Compound & Symmetry & Theory & Result \\
\hline
orthorhombic Na$_2$H$_2$P$_2$O$_7$ & Fddd & DFT (r2SCAN) & field gradient Vzz (Na) 0.97 ×10²¹ V/m²; field gradient's asymmetry (Na) 0.04; quadrupole coupling size (Na) 2.45 MHz; highest NQR line (Na) 1.22 MHz; field gradient Vzz (P) 5.12 ×10²¹ V/m²; field gradient's asymmetry (P) 0.59 \\
trigonal Na$_2$RaCoV$_2$O$_8$ & P-3 & r2SCAN+U & field gradient Vzz (Co) 9.43 ×10²¹ V/m²; field gradient's asymmetry (Co) 0.22; quadrupole coupling size (Co) 95.8 MHz; highest NQR line (Co) 20.4 MHz; field gradient Vzz (V) -1.56 ×10²¹ V/m²; field gradient's asymmetry (V) 0.04 \\
trigonal NaBaMoF$_6$ & P312 & r2SCAN+U & field gradient Vzz (F) 6.99 ×10²¹ V/m²; field gradient's asymmetry (F) 0.17 \\
trigonal RbKTeO$_3$ & P-3 & DFT (r2SCAN) & field gradient Vzz (O) 10.4 ×10²¹ V/m²; field gradient's asymmetry (O) 0.10; quadrupole coupling size (O) 6.44 MHz; highest NQR line (O) 1.93 MHz \\
tetragonal FeCo$_2$Al$_4$ & I4/mmm & DFT (r2SCAN) & field gradient Vzz (Al) 2.97 ×10²¹ V/m²; field gradient's asymmetry (Al) 0.38; quadrupole coupling size (Al) 10.5 MHz; highest NQR line (Al) 3.07 MHz \\
Ti6In2N & I4/mmm & DFT (r2SCAN) & field gradient Vzz (In) -0.02 ×10²¹ V/m²; field gradient Vzz (N) -0.36 ×10²¹ V/m²; field gradient's asymmetry (N) 0.00; quadrupole coupling size (N) 0.178 MHz; highest NQR line (N) 0.134 MHz \\
CaIn2Ga & P4/mmm & DFT (r2SCAN) & field gradient Vzz (Ca) 0.33 ×10²¹ V/m²; field gradient's asymmetry (Ca) 0.00; quadrupole coupling size (Ca) 0.330 MHz; highest NQR line (Ca) 0.071 MHz; field gradient Vzz (In) 5.92 ×10²¹ V/m²; field gradient's asymmetry (In) 0.49 \\
monoclinic FeV$_3$O$_8$ & Cm & r2SCAN+U & field gradient Vzz (Fe) 6.51 ×10²¹ V/m²; field gradient's asymmetry (Fe) 0.14 \\
tetragonal HfFe$_4$B$_4$ & P4$_2$/nmc & DFT (r2SCAN) & field gradient Vzz (Hf) -13.1 ×10²¹ V/m²; field gradient's asymmetry (Hf) 0.05; quadrupole coupling size (Hf) 1065 MHz; highest NQR line (Hf) 228 MHz; field gradient Vzz (Fe) 3.23 ×10²¹ V/m²; field gradient's asymmetry (Fe) 0.45 \\
cubic Th$_6$Mg$_{23}$ & Fm-3m & DFT (r2SCAN) & field gradient Vzz (Th) 19.4 ×10²¹ V/m²; field gradient's asymmetry (Th) 0.00; quadrupole coupling size (Th) 1460 MHz; highest NQR line (Th) 438 MHz \\
orthorhombic TmMnGe & Pnma & DFT (r2SCAN) & field gradient Vzz (Mn) 1.53 ×10²¹ V/m²; field gradient's asymmetry (Mn) 0.55; quadrupole coupling size (Mn) 12.2 MHz; highest NQR line (Mn) 3.48 MHz; field gradient Vzz (Ge) 5.03 ×10²¹ V/m²; field gradient's asymmetry (Ge) 0.27 \\
monoclinic Pd$_8$Pt$_2$Zn & C2/m & DFT (r2SCAN) & field gradient Vzz (Zn) 0.40 ×10²¹ V/m²; field gradient's asymmetry (Zn) 0.38; quadrupole coupling size (Zn) 1.18 MHz; highest NQR line (Zn) 0.343 MHz \\
trigonal V$_8$Zn$_2$C$_3$N$_3$ & P-3m1 & DFT (r2SCAN) & field gradient Vzz (Zn) -7.02 ×10²¹ V/m²; field gradient's asymmetry (Zn) 0.06; quadrupole coupling size (Zn) 20.7 MHz; highest NQR line (Zn) 6.21 MHz \\
monoclinic AsSF & P2$_1$/m & r2SCAN+rVV10 & field gradient Vzz (As) -23.7 ×10²¹ V/m²; field gradient's asymmetry (As) 0.97; quadrupole coupling size (As) 178 MHz; highest NQR line (As) 102 MHz; field gradient Vzz (S) -18.6 ×10²¹ V/m²; field gradient's asymmetry (S) 0.42 \\
tetragonal NbW$_7$ & P4/mmm & DFT (r2SCAN) & field gradient Vzz (Nb) 0.82 ×10²¹ V/m²; field gradient's asymmetry (Nb) 0.00; quadrupole coupling size (Nb) 6.35 MHz; highest NQR line (Nb) 1.06 MHz \\
monoclinic C$_{12}$H$_{14}$CaN$_2$O$_8$ & C2/m & r2SCAN+rVV10 & field gradient Vzz (Ca) -0.83 ×10²¹ V/m²; field gradient's asymmetry (Ca) 0.62; quadrupole coupling size (Ca) 0.821 MHz; highest NQR line (Ca) 0.169 MHz; field gradient Vzz (N) -7.14 ×10²¹ V/m²; field gradient's asymmetry (N) 0.46 \\
Co2MnIn & P4/mmm & DFT (r2SCAN) & field gradient Vzz (Co) 1.80 ×10²¹ V/m²; field gradient's asymmetry (Co) 0.00; quadrupole coupling size (Co) 18.2 MHz; highest NQR line (Co) 3.91 MHz; field gradient Vzz (Mn) 1.43 ×10²¹ V/m²; field gradient's asymmetry (Mn) 0.00 \\
orthorhombic Rb$_3$IO$_4$ & Imm2 & DFT (r2SCAN) & field gradient Vzz (I) -43.1 ×10²¹ V/m²; field gradient's asymmetry (I) 0.15; quadrupole coupling size (I) 717 MHz; highest NQR line (I) 214 MHz \\
trigonal Ni$_3$Cu$_2$Al & P-3m1 & DFT (r2SCAN) & field gradient Vzz (Ni) -1.66 ×10²¹ V/m²; field gradient's asymmetry (Ni) 0.97; quadrupole coupling size (Ni) 6.51 MHz; highest NQR line (Ni) 3.73 MHz; field gradient Vzz (Al) 0.45 ×10²¹ V/m²; field gradient's asymmetry (Al) 0.00 \\
orthorhombic Cd(IO$_3$)F & P2$_1$2$_1$2$_1$ & DFT (r2SCAN) & field gradient Vzz (F) 2.56 ×10²¹ V/m²; field gradient's asymmetry (F) 0.10 \\
monoclinic Sc$_4$Nb$_2$C$_3$Bi$_3$ & C2/c & DFT (r2SCAN) & field gradient Vzz (Nb) 7.68 ×10²¹ V/m²; field gradient's asymmetry (Nb) 0.33; quadrupole coupling size (Nb) 59.4 MHz; highest NQR line (Nb) 9.81 MHz \\
tetragonal NiGe$_4$ & P4/mmm & r2SCAN+rVV10 & field gradient Vzz (Ni) -0.68 ×10²¹ V/m²; field gradient's asymmetry (Ni) 0.00; quadrupole coupling size (Ni) 2.65 MHz; highest NQR line (Ni) 1.32 MHz; field gradient Vzz (Ge) 5.39 ×10²¹ V/m²; field gradient's asymmetry (Ge) 0.26 \\
Rb₂US₂Cl₄ & C2/m & r2SCAN+rVV10 & field gradient Vzz (Rb) 0.58 ×10²¹ V/m²; field gradient's asymmetry (Rb) 0.64; quadrupole coupling size (Rb) 1.88 MHz; highest NQR line (Rb) 1.00 MHz; field gradient Vzz (U) -4.47 ×10²¹ V/m²; field gradient's asymmetry (U) 0.43 \\
rhombohedral Mn$_2$Cu$_4$InSn & R-3m & DFT (r2SCAN) & field gradient Vzz (Mn) 0.07 ×10²¹ V/m²; field gradient's asymmetry (Mn) 0.00; quadrupole coupling size (Mn) 0.519 MHz; highest NQR line (Mn) 0.156 MHz; field gradient Vzz (Sn) 0.20 ×10²¹ V/m²; field gradient's asymmetry (Sn) 0.00 \\